Computed values

- AlGa₂As₂Sb (I4̄m2, No. 119): DFT-PBEsol (remark: doubtful: the gap is so narrow that the bands may be inverted) average electron effective mass 0.03 m_e
- AlGa₂InP₄ (P4̄m2, No. 115): DFT-PBEsol (remark: doubtful) average electron effective mass 0.34 m_e
- zinc-blende AlAs (F4̄3m, No. 216), under biaxial strain of -1% in the (111) plane: DFT-PBEsol average electron effective mass 0.31 m_e; vs experiment: unstrained AlAs (zincblende, F-43m): electron mass 0.35 m_e (X minimum)
- Na₂BrCl (P4/mmm, No. 123): DFT-PBEsol average electron effective mass 0.34 m_e
- CaCN₂ (R3̄m, No. 166), under biaxial strain of -0.8% in the (0001) plane: DFT-PBEsol average electron effective mass 0.60 m_e
- antifluorite K₂Se: GLLB-SC average electron effective mass 0.41 m_e
- cubic Li₃Sb, uniaxial strain ε = -1.6% along [110]: DFT-PBE (remark: doubtful: the result may have an error that comes from the set-up or the analysis) average electron effective mass 0.37 m_e
- AlScN₂ (P4̄m2, No. 115), under biaxial strain of -0.75% in the (100) plane: DFT (LDA) average electron effective mass 0.61 m_e